{"compound": "ZrS3 (zirconium trisulphide)", "space_group": "Cmcm, #63", "system": "external pressure of 4.5 GPa", "expt.": "ZrS3 (ZrSe3 type, P21/m) at ambient pressure: smallest direct gap 2.57 eV (single crystal, E perpendicular to b, optical absorption)", "method": "DD-r2SCANH", "computed smallest direct gap [eV]": 1.705}
{"compound": "SrHgF4", "space_group": "Cmcm", "method": "GLLB-SC", "computed smallest direct gap [eV]": 4.036}
{"compound": "C10H10F6IN2P", "space_group": "C2/m", "method": "rVV10", "computed smallest direct gap [eV]": 3.408}
{"compound": "C4H4GaI3N2", "space_group": "P-1", "system": "at 6 GPa", "method": "LDA", "computed smallest direct gap [eV]": 1.847}
{"compound": "NaAg3HfTe4", "space_group": "P-43m", "method": "HSE06", "computed smallest direct gap [eV]": 2.995, "hole mass (harmonic mean over directions) [m_e]": 0.514}
{"compound": "ordered In0.2Al0.8As0.2P0.2Sb0.6", "space_group": "Cm, #8", "method": "PBEsol", "computed smallest direct gap [eV]": 0.820}
{"compound": "Y2Si2O7 (YPS)", "space_group": "P2_1/m, #11", "method": "HSE06", "computed smallest direct gap [eV]": 7.186}
{"compound": "Sc6WO12", "space_group": "R-3", "method": "evGW0@PBEsol", "computed smallest direct gap [eV]": 5.233}
{"compound": "Ni1 Sb1 Y1", "space_group": "F-43m, #216", "system": "(001) biaxial strain, ε = -0.8%", "method": "LDA", "computed smallest direct gap [eV]": 1.321}
{"compound": "Al6 As1 P2 Sb3", "space_group": "P3m1, #156", "method": "r²SCAN", "computed smallest direct gap [eV]": 0.622}
{"compound": "Se2 Te4 W3", "space_group": "P-6m2, #187", "method": "HISS", "computed smallest direct gap [eV]": 0.685}
{"compound": "Bi2 O9 Si3", "space_group": "P6_3/m, #176", "method": "M11", "computed smallest direct gap [eV]": 10.64}
{"compound": "ordered Cs0.5K0.5IO3", "space_group": "Pm, #6", "method": "r²SCAN", "computed smallest direct gap [eV]": 3.147}
{"compound": "C4H7BrINTe2", "space_group": "Cc, #9", "method": "r2SCAN+D4", "computed smallest direct gap [eV]": 1.932}
{"compound": "CsKNaAs", "space_group": "P-3m1", "method": "PBEsol", "computed smallest direct gap [eV]": 0.329}
{"compound": "C8H4N2", "space_group": "P2_1/c, #14", "system": "external pressure of 1.5 GPa", "method": "optB88-vdW", "computed smallest direct gap [eV]": 3.141}